Q: What does PBEsol on HSE06 geometries give for a sulfur substitutional on oxygen complexed with a nitrogen substitutional on oxygen in wurtzite ZnO (No. 186) (charge 0, spin 1/2, about Cs symmetry, nucleus: Zn with 2 O at 1.95 Å, 1 N at 1.98 Å and 1 S at 2.26 Å, 1.98 Å from the atom with the most spin) (remark: the isotropic part lacks core polarization)?
A: The ⁶⁷Zn isotropic hyperfine interaction A_iso is -13.5 MHz and the ⁶⁷Zn dipolar hyperfine coupling T (A∥ = a_iso + 2T) is 5.31 MHz.